With r2SCAN+rVV10, we obtain for OsCr3O6F2 in P2, No. 3 a maximum local moment m_max of 2.33 μ_B, a magnetic polarization J of 0.58 T and an energetic preference for ferromagnetism over the lowest-lying alternative ordering of -127 meV per magnetic atom.
Calculations on Cu3Ti3Sb4 in Fdd2, No. 43 with r2SCAN+rVV10 yield a maximum local moment m_max of 1.03 μ_B, a magnetic polarization J of 0.19 T, an unsigned degree of spin polarisation at EF of 78 % and an energetic preference for ferromagnetism over the lowest-lying alternative ordering of 27 meV per magnetic atom.